Computed values

trigonal ScInN2(11-20) surface (space group P3m1), 3.6-Å-thick slab by DFT (r2SCAN) => mean nearest-neighbour (NN) spacing 2.022 angstrom, extent of the slab's atomic coordinates along the surface normal 2.047 angstrom, min. internuclear distance 2.000 angstrom